Within GFN1-xTB (tight binding), GaAlP2 (Cm) (+2.4% strain along the [010] axis, no transverse cell relaxation) is found to have a strain energy of 4.668 meV/atom and a uniaxial stress (+ tensile, − compressive) of 2.776 GPa. Within MACE-MPA-0+D3(BJ) (machine-learned potential), magnesium germanium nitride (R3m) ((0001) in-plane biaxial strain of -1.6%) is found to have a strain energy of 6.106 meV/atom and an avg. in-plane stress (+ = tension) of -5.125 GPa. Within rigid-ion Morse (force field), Mg3Zn5O8 (Pm) ([001] axis strained uniaxially by +2%) is found to have a strain energy of 1.563 meV/atom and a uniaxial stress (+ tensile, − compressive) of 2.155 GPa. Sr2MnCoO6 (Fm-3m) ([110] axis strained uniaxially by -1.6%) was studied in SevenNet-l3i5 (machine-learned potential), where its strain energy equals -8.218 meV/atom and its uniaxial stress (+ tensile, − compressive) equals 1.012 GPa. Fe2CoCu (P2/m) ((001) in-plane biaxial strain of +2.4%) was studied in CHGNet 0.3.0 (machine-learned potential), where its strain energy equals 9.142 meV/atom and its avg. in-plane stress (+ = tension) equals 5.066 GPa. Within PET-OMat-S (machine-learned potential), Ta3Mo3C4 (P3m1) (+1.6% biaxial strain in the (0001) plane, other dimensions held) is found to have a strain energy of 11.32 meV/atom and an avg. in-plane stress (+ = tension) of 8.917 GPa. cadmium dolomite (MgCdC2O6) ((0001) in-plane biaxial strain of -1%) was studied in PET-MAD-S 1.6 (machine-learned potential), where its strain energy equals 1.508 meV/atom and its avg. in-plane stress (+ = tension) equals -2.389 GPa. Within PET-OMAD-S (machine-learned potential), tetragonal zirconium oxysulfide (P4/nmm) ([110] axis strained uniaxially by -2%) is found to have a strain energy of 4.388 meV/atom and a uniaxial stress (+ tensile, − compressive) of -5.414 GPa. Within MACE-MPA-0+D3(BJ) (machine-learned potential), La2ScInO6 (P21/c) (+3.38% shear deformation between [010] and [001]) is found to have a strain energy of 3.457 meV/atom and a shear stress of 2.385 GPa. Zr2TiPdSi4 (Pm) ((001) in-plane biaxial strain of -2.4%) was studied in PET-MAD-S 1.6 (machine-learned potential), where its strain energy equals 13.70 meV/atom and its avg. in-plane stress (+ = tension) equals -5.485 GPa. Within PET-OMat-S (machine-learned potential), Mn2ZnAl (P4/mmm) (+1.5% shear deformation between [110] and [001]) is found to have a strain energy of 0.968 meV/atom and a shear stress of 1.573 GPa. An isolated sheet of bismuth telluroiodide (ε_biax = -0.75% in plane) was studied in PBEsol+D3, where its strain energy equals 0.790 meV/atom and its mean normal membrane stress (tension positive) equals -0.306 N/m. Within LDA, NiAs-type SnCu (P63/mmc) ([0001] axis strained uniaxially by -3%) (remark: doubtful) is found to have a strain energy of 8.017 meV/atom. Au2AgSn (Amm2) (+1.5% uniaxial strain along [001]) was studied in MACE-MPA-0 (machine-learned potential), where its strain energy equals 0.313 meV/atom and its uniaxial stress (+ tensile, − compressive) equals 0.307 GPa. Within PBEsol, zinc-blende cadmium sulfide (+4.5% shear deformation between [001] and [110]) is found to have a strain energy of 4.097 meV/atom and a shear stress of 1.175 GPa. PbZnSe2 (R-3m) ((0001) in-plane biaxial strain of -2.4%) was studied in revPBE+D3(BJ), where its strain energy equals 8.034 meV/atom and its avg. in-plane stress (+ = tension) equals -2.422 GPa.